Calculated properties

Zr2Ni3P3 in Pnma / r2SCAN / bulk elastic modulus: 184 GPa
K3Nd(PO4)2 in P21/m / r2SCAN / bulk elastic modulus: 58 GPa
Ag6PdF12 in R-3 / r2SCAN / bulk elastic modulus: 66 GPa
Sc7Al in Fm-3m / r2SCAN / bulk elastic modulus: 59 GPa
SrCaMnO4 in I4mm / r²SCAN+U / bulk elastic modulus: 147 GPa
Mg2Ir3Ge2 in R-3m / r2SCAN / bulk elastic modulus: 153 GPa
Mg2Au8Al in Immm / r2SCAN / bulk elastic modulus: 118 GPa
AuZrF6 in P-1 / r²SCAN+rVV10 / bulk elastic modulus: 33 GPa